Computed values

gas-phase dissociative electron attachment e⁻ + Cu(OiPr) → Cu⁻ + OiPr by B2GP-PLYP-D3(BJ)//ωB97X-D3(BJ) (remark: not checked against measurements) => thermodynamic threshold energy at 0 K 1.62 eV